| crystal | case | method | remark | result |
|---|---|---|---|---|
| Sb substituting for Si at the coincidence interface of B20 CoSi(001) with Ta-terminated WC-type TaN(0001) | substituting for Si 1.3 Å from the interface plane, one solute atom per 1.54 nm², matched at 8:21 surface cells, rotated by 0°, TaN strained by -0.5% and -1.5% | r2SCAN | not checked against measurements; an idealized interface, with no sites tried inside the TaN; the host has moments that may be an artifact; the interface was relaxed in a higher electronic state | ΔE_seg from a substitutional site in bulk CoSi (negative = attractive) -1.11 eV |
| Sb on the Si site at the coincidence interface between B20 CoSi(001) and Ti-terminated TiN(111) | one solute atom per 1.15 nm², matched at 6:15 surface cells, rotated by 0°, TiN strained by 1.5% and -2.4% | PBEsol | not checked against measurements; an idealized interface, with no sites tried inside the TiN; the interface was relaxed in a higher electronic state | solute segregation energy to the energetically preferred site from a substitutional site in bulk CoSi (negative if bound) -1.41 eV |
| Al_Co at the coincidence interface of B20 CoSi(001) with O-terminated α-quartz SiO2(0001) | substituting on the most compressed Co site, one solute atom per 1.54 nm², matched at 8:7 surface cells, rotated by 0°, SiO2 strained by 2.9% and 1.8% | r2SCAN | not checked against measurements; an idealized interface, with no sites tried inside the SiO2; the partner has distorted; the host has moments that may be an artifact; the interface was relaxed in a higher electronic state | ΔE_seg from a substitutional site in bulk CoSi (negative = attractive) 0.14 eV |
| Cl substituting for Si at the coincidence interface of B20 CoSi(001) with bcc Ta(110) | one solute atom per 1.15 nm², matched at 6:15 surface cells, rotated by 1°, Ta strained by 2.7% and -3.2% | RPBE | not checked against measurements; an idealized interface, with no sites tried inside the Ta; the interface was relaxed in a higher electronic state | solute segregation energy to the energetically preferred site from a substitutional site in bulk CoSi (negative if bound) -2.28 eV |
| Co substituting for Si at the coincidence interface of B20 CoSi(001) with two sheets of graphene | substituting on the most open Si site, one antisite atom per 0.77 nm², matched at 4:15 surface cells, rotated by 15°, graphene strained by 0.8% and -3% | r²SCAN+rVV10 | not checked against measurements; an idealized interface, with no sites tried inside the graphene; the host has moments that may be an artifact; the interface was relaxed in a higher electronic state | ΔE_seg from a substitutional site in bulk CoSi (negative = attractive) -0.27 eV |
| Cl substituting for Si at the coincidence interface of B20 CoSi(001) with Ti(0001) | one solute atom per 1.15 nm², matched at 6:15 surface cells, rotated by 0°, Ti strained by 3.4% and -0.5% | PBEsol | not checked against measurements; an idealized interface, with no sites tried inside the Ti; the partner has distorted; a lower structure may exist; a lower, rearranged form isn't counted; the interface was relaxed in a higher electronic state; the solute relaxes over 1 Å off that site | solute segregation energy to the energetically preferred site from a substitutional site in bulk CoSi (negative if bound) -3.41 eV |